Si₀.₇₉Al₀.₂₁O₁.₅₄₈N₀.₂₃₁ glass | r²SCAN+rVV10 (remark: a learned potential made the glass; the cells have voids) | Cahill-Pohl minimum thermal conductivity at 300 K 1.2 W/(m K) | Cahill-Pohl minimum thermal conductivity at high temperature 1.4 W/(m K) | longitudinal speed of sound 6.82 km/s | transverse speed of sound 3.93 km/s
70SnO₂-30GeO₂ glass (mol%) | r²SCAN+rVV10 (remark: a learned potential made the glass) | Cahill-Pohl minimum thermal conductivity at 300 K 0.90 W/(m K) | Cahill-Pohl minimum thermal conductivity at high temperature 1.0 W/(m K) | longitudinal speed of sound 4.82 km/s | transverse speed of sound 2.53 km/s